DFT results

Within HSE06 on r2SCAN geometries, an In atom (bonded to 5 O at 2.02 to 2.55 Å) in amorphous InGaZnO4 (defect-free, quenched sample 3) (remark: such values missed their lab check, which had only other elements; a learned potential made the glass) is found to have a ¹¹⁵In NMR quadrupolar coupling parameter C_Q of -128 MHz.